Simulation summary

Task: estimate the r2SCAN result for AgBi6O4(AsO4)4 (P-1).
Answer: mn* at 11° to the bc-plane normal 4.3 m0, electron effective mass at 10° from [01−1] 8.3 m0 and electron effective mass at 11° from [011] 28 m0

Task: estimate the r2SCAN result for Fe4Co3 (I4/mmm, no. 139).
Answer: density of states at the Fermi level 0.36 per eV per atom

Task: estimate the r2SCAN result for CaLa2Pt4Ga3 (P-4m2, no. 115).
Answer: mean atoms-in-molecules (AIM) basin volume for Ca 12.6 Å^3, mean atoms-in-molecules (AIM) basin volume for La 22.0 Å^3, mean atoms-in-molecules (AIM) basin volume for Pt 25.9 Å^3 and mean atoms-in-molecules (AIM) basin volume for Ga 16.1 Å^3

Task: estimate the r2SCAN result for Ca3Pd2Ga7 (R-3m, no. 166).
Answer: real relative permittivity (n² − k²) at 633 nm -9.3 and imaginary part of the dielectric constant at a wavelength of 633 nm 13

Q: What does r2SCAN give for FrNb(PO4)2 (C2/m, no. 12)?
A: The mean Bader charge on francium atoms is 0.94 e, the mean Bader charge on niobium atoms is 3.03 e, the mean Bader charge on phosphorus atoms is 3.89 e and the mean Bader charge on oxygen atoms is -1.47 e.

Q: What does r2SCAN+rVV10 give for C16H48Si8 (P-1, no. 2)?
A: The electron effective mass at 12° from the normal to the ab plane is 9.2 m0, the electron m* at 11° relative to the a axis is 18 m0 and the me* at 15° from the (010) plane normal is 34 m0.

Q: What does r2SCAN give for HfZrTiNi2Pd2As4 (Pm, no. 6)?
A: The number of 5d electrons per hafnium atom in filled states is 3.1, the Hf 5d-band center vs. EF (occupied states) is -3.31 eV, the number of 4d electrons per zirconium atom in filled states is 3.1, the Zr 4d-band center vs. EF (occupied states) is -3.10 eV, the number of 3d electrons per titanium atom in filled states is 2.9 and the Ti 3d-band center vs. EF (occupied states) is -2.27 eV.

Task: estimate the r2SCAN+rVV10 shifted to the HSE06 gap result for Ba5WN5 (C2/m, no. 12).
Answer: n(589 nm) at 50° from c 2.39, index of refraction along b at a wavelength of 589 nm 2.41 and index of refraction at 29° to the a-axis for a wavelength of 589 nm 2.63

Q: What does r2SCAN give for Eu2Pd2In (C2/c)?
A: The second-order elastic constant C44 is 22.2 GPa, the second-order elastic constant C55 is 26.6 GPa, the second-order elastic constant C66 is 23.6 GPa, the second-order elastic constant C15 is -7.8 GPa, the second-order elastic constant C25 is 1.1 GPa and the second-order elastic constant C35 is -2.6 GPa.

Task: estimate the r2SCAN+rVV10 result for Ga4BiSb2Te (I-42m).
Answer: mean atoms-in-molecules (AIM) basin volume for Ga 22.2 Å^3, mean atoms-in-molecules (AIM) basin volume for Bi 39.5 Å^3, mean atoms-in-molecules (AIM) basin volume for Sb 38.1 Å^3 and mean atoms-in-molecules (AIM) basin volume for Te 40.8 Å^3

Task: estimate the r2SCAN result for Ca4MnN4 (Pnma, no. 62).
Answer: volume 16.3 Å³/atom

Task: estimate the r2SCAN result for Mg16AuAl12 (Cm, no. 8).
Answer: mean Bader charge on magnesium atoms 1.40 e, mean Bader charge on gold atoms -3.07 e and mean Bader charge on aluminum atoms -1.62 e

Task: estimate the r2SCAN result for NbVGaC (P6_3mc, no. 186).
Answer: unsigned quadrupole coupling constant (QCC) of V 0.436 MHz, highest V NQR frequency 0.093 MHz, electric field gradient Vzz at Ga -13.2 ×10²¹ V/m², quadrupole asymmetry parameter for gallium 0.00, unsigned quadrupole coupling constant (QCC) of Ga 54.7 MHz and highest Ga NQR frequency 27.3 MHz

Task: estimate the r2SCAN result for K4(O2)F6 (P-1, no. 2).
Answer: electron effective mass along the a axis 7.5 m0 and electron effective mass at 3° from the c axis 36 m0

Task: estimate the r2SCAN+U+rVV10 result for Mn2P4O13 (C2/c).
Answer: maximum integrated spin magnetization within an atomic sphere 3.31 μB and energy difference E_non-AM − EAM between the most stable non-altermagnetic and altermagnetic orders -2.5 meV per magnetic atom

Q: What does r2SCAN give for CaMg14ZnO16 (Pmmm)?
A: The electric field gradient Vzz at Ca is -4.13 ×10²¹ V/m², the quadrupole asymmetry parameter for calcium is 0.07, the unsigned quadrupole coupling constant (QCC) of Ca is 4.07 MHz, the highest Ca NQR frequency is 0.872 MHz, the electric field gradient Vzz at Zn is -5.77 ×10²¹ V/m² and the quadrupole asymmetry parameter for zinc is 0.36.